* clean C54-TiSi₂(001) slab, surface Ti atom (bonded to H and 8 Si, and to C and Ru of the adsorbate; level with the adsorbate-free surface's top heavy atom; one of 2 alike) beside intact adsorbed RuCp2, coverage = 0.64/nm2: r2SCAN+rVV10 (remark: the thin slab distorts; the surface is metastable, as it has a lower form; partly dissociated, with a bond stretched by over 18%) interatomic distance between bonded Ti and H atoms 2.13 Å, d_min(Ti–Si) 2.52 Å, maximum Ti–Si bond length 2.93 Å, titanium–carbon bond distance to the adsorbate 2.52 Å, titanium–ruthenium bond distance to the adsorbate 3.07 Å